Simulation summary

Calculations on monoclinic Y<sub>2</sub>Si<sub>3</sub>Ge<sub>3</sub> [C2/m] with BEEF-vdW yield a density of states N(E) averaged over approximately E<sub>F</sub> ± 0.4 eV of 0.352 states/eV per atom. With SevenNet-l3i5 (machine-learned potential), we obtain for monoclinic FeSc<sub>2</sub>C<sub>2</sub> [C2/m] (remark: without LO-TO splitting) a highest optical phonon frequency at Γ of 676 cm⁻¹. With DSH, we obtain for an Y substitutional on Sr (Y<sub>Sr</sub>) (6-fold site) in monoclinic MoSr<sub>2</sub>O<sub>5</sub> [C2/m] (substituted fraction x = 1/8) (remark: doubtful) a calculated largest spacing between adjacent energy levels near the Fermi level of 4.092 eV. With PBEsol, we obtain for the (100) surface of WPtAu [P4/nmm] (6.9 Å film) a surface energy σ of 2.45 J/m^2. With PBEsol, we obtain for rhombohedral GaNiO<sub>3</sub> [R-3] a lowest zone-center optical phonon frequency (negative if imaginary) of 169.9 cm⁻¹. With SevenNet-l3i5 (machine-learned potential), we obtain for Ir3Ni7 [C2/m] a lowest zone-center optical phonon frequency (negative if imaginary) of 75.15 cm⁻¹. Calculations on the (110) surface of LaScAgGa [F-43m] (7.6 Å film) with HISS yield a density of states N(E) averaged over approximately E<sub>F</sub> ± 0.2 eV of 0.625 states/eV per atom. Calculations on rhombohedral Cd<sub>2</sub>SiGeO<sub>6</sub> [R3] with mTASK yield an electron band mass of 0.29 m_e. Calculations on a Ti substitutional on Al (Ti<sub>Al</sub>) in cubic AlV<sub>3</sub> [Pm-3n] (substituted fraction x = 1/8) with SOGGA (remark: doubtful: it includes the strain energy of another functional's geometry) yield a substitution energy E<sub>sub</sub> of 0.51 eV. Calculations on orthorhombic LiO(001) surface [Pnma] (9.2 Å thick film) with r2SCAN+rVV10 yield a surface energy σ of 1.18 J/m^2. Calculations on a Cd substitutional on Ti (Cd<sub>Ti</sub>) (site 1 of 2) in γ-Ti<sub>3</sub>O<sub>5</sub> (substituted fraction x = 1/12) with PBEsol yield a substitution energy E<sub>sub</sub> of 3.87 eV. Calculations on an atomically thin sheet of trigonal SnSiTe<sub>3</sub> [P-31m] (layer count 2) with rVV10 yield a density of states N(E) averaged over approximately E<sub>F</sub> ± 0.2 eV of 0.426 states/eV per atom. With r2SCAN, we obtain for tetragonal Zn<sub>3</sub>BeS<sub>4</sub>(100) surface [I-42m] (10.5 Å thick film) a surface energy σ of 1.46 J/m^2. Calculations on monoclinic V<sub>2</sub>SrO<sub>6</sub> [C2/m] with r2SCAN yield a formation enthalpy of -2.82 eV/atom. Calculations on a Cs substitutional on K (Cs<sub>K</sub>) in monoclinic K<sub>2</sub>H<sub>2</sub>FeOF<sub>5</sub> [C2/c] (substituted fraction x = 1/8) with PBEsol yield a substitution energy E<sub>sub</sub> of 0.10 eV. Calculations on the (11-20) surface of BaSrSbI [R3m] (9.8 Å film) with LDA yield an electron affinity of 1.98 eV. With PBEsol, we obtain for orthorhombic Mo<sub>3</sub>WNb<sub>2</sub>(010) surface [Cmmm] (20.2 Å thick film) a surface energy σ of 3.07 J/m^2. Calculations on monoclinic Y<sub>6</sub>AsBi<sub>2</sub>Sb<sub>3</sub> [C2] with r2SCAN yield a D<sub>calc</sub> of 6.511 g/cm3, a mean NN distance of 3.029 Å, a unit cell dimension a of 7.578 Å, a lattice constant b of 13.12 Å, a unit cell dimension c of 7.574 Å and a β (conventional cell) of 109.5 deg. With LDA, we obtain for orthorhombic Ti<sub>2</sub>HfSiO<sub>8</sub>(100) surface [Cmm2] (9.6 Å thick film) a calculated energy band gap of 1.26 eV. With r2SCAN+SOC, we obtain for a neutral Se vacancy (V<sub>Se</sub>) (next to 2 Cu) in a sheet of Cu<sub>2</sub>Sb<sub>2</sub>Se<sub>5</sub> (36-atom supercell) a density of states N(E) averaged over approximately E<sub>F</sub> ± 0.4 eV of 0.468 states/eV per atom. Calculations on orthorhombic SnZrSe<sub>4</sub> [Imm2] with r2SCAN+rVV10 yield a calculated E<sub>g</sub>^dir of 0.947 eV. Calculations on thortveitite-type Co<sub>2</sub>As<sub>2</sub>O<sub>7</sub>(110) surface (14.9 Å thick film) with HSE06 (remark: doubtful: the cells may differ in a second way, such as a distortion that only some of them made, so their differences needn't come from the stated change) yield an electron affinity of 4.10 eV. With HSE06, we obtain for rhombohedral BiIn<sub>5</sub>(10-10) surface [R32] (9.9 Å thick film) (remark: doubtful: the cells may differ in a second way, such as a distortion that only some of them made, so their differences needn't come from the stated change) a density of states N(E) averaged over approximately E<sub>F</sub> ± 0.2 eV of 0.310 states/eV per atom. Calculations on a Si substitutional on As (Si<sub>As</sub>) (site 1 of 3) in monoclinic AgGe<sub>2</sub>As<sub>3</sub> [Cc] (substituted fraction x = 1/18) with HSE06 yield a calculated energy gap between occupied and unoccupied states of 0.000 eV.